First-principles data

## non-crystalline HfO2 layer over a non-crystalline InGa3Zn2O8 underlayer, O vacancy with added F (charge +1; 1.1 Å into the amorphous InGa3Zn2O8 from the interface; nearest its centre are F at 0.0 Å, Hf at 2.0 Å and O at 2.6 Å) in a stack
PBEsol on HSE06 geometries results
remark: atoms' shifts narrowly missed their lab check; one small model of the interface; includes a wider rearrangement of the stack
initial-state shift in the 2p binding energy of one zinc atom caused by the defect centered 3.4 Å away: 0.57 eV
defect-induced Zn 2p XPS binding energy shift in the initial-state approximation for the one atom of the lower-valued of 2 types located 3.5 Å from the center of the defect: -0.07 eV
initial-state ΔBE(Zn 2p) due to the defect (single atom, higher ΔBE of 2 site types 3.5 Å from defect center): 0.12 eV